CdSn2O3 (space group C2/m), +2.4% uniaxial strain along [010], other dimensions held
functional: DFT-PBEsol
computed energy band gap: 1.0 eV

Mg$_3$Zn$_2$O$_5$ (space group R$\bar{3}$m, rhombohedral), +1.12% shear strain between [1-100] and [11-20]
functional: vdW-DF2
computed energy band gap: 2.3 eV

CuAu-ordered AgInSe2 (space group P-4m2)
functional: B3PW91
computed energy band gap: 0.7 eV
measured: AgInSe2 (chalcopyrite, I-42d): band gap = 1.24 eV (300 K)

Zr$_2$NbN$_3$ (space group I4/mmm, tetragonal), +1.5% uniaxial strain along [001]
functional: vdW-DF2
computed energy band gap: 0.0 eV

Hf$_3$W$_3$Ga$_2$ (space group R32, rhombohedral), +1.5% biaxial strain in the (0001) plane
functional: RPBE
computed energy band gap: 0.0 eV

CuHfTiBi3 (space group Pmm2), on the lattice of CuHfTiSb3
functional: DFT (LDA)
computed energy band gap: 0.0 eV

Rb$_4$PtPdF$_{12}$ (space group R$\bar{3}$m, rhombohedral)
functional: DFT-PBE
computed energy band gap: 1.6 eV

Y2TaAsO8 (space group Cm), -3% biaxial strain in the (100) plane
functional: hybrid DFT (HSE06)
computed energy band gap: 4.6 eV